First-principles data

an O vacancy holding one H in amorphous In-Hf oxide (In:Hf = 5:1), mean over sites by HISS (remark: a learned potential made the glass; not checked against measurements) -> reaction energy per H for filling the vacancy from H2 gas (negative = favorable), charge state 0 when empty and +1 when filled, Fermi level at the CBM -0.09 eV, reaction energy per H for filling the vacancy from H2 gas (negative = favorable), charge state +2 when empty and +1 when filled, Fermi level at the CBM -0.55 eV
hydrogen-occupied oxygen vacancy (one H) in a-In-Al-Zn-O, metal atomic ratio In:Al:Zn = 3:1:2, mean over sites by DFT (r2SCAN) (remark: a learned potential made the glass; not checked against measurements) -> reaction energy per H for filling the vacancy from H2 gas (negative = favorable), charge state 0 when empty and +1 when filled, Fermi level at the CBM -0.77 eV, reaction energy per H for filling the vacancy from H2 gas (negative = favorable), charge state +2 when empty and +1 when filled, Fermi level at the CBM -0.01 eV